{"compound": "C₁₆H₁₆Ag₂F₆N₂O₆S₄", "space_group": "P1̄", "method": "r2SCAN+rVV10", "NN C–H separation [Å]": 1.08, "NN C–F separation [Å]": 1.34, "NN C–N separation [Å]": 1.34, "NN O–S separation [Å]": 1.45, "NN C–S separation [Å]": 1.78, "NN Ag–N separation [Å]": 2.23}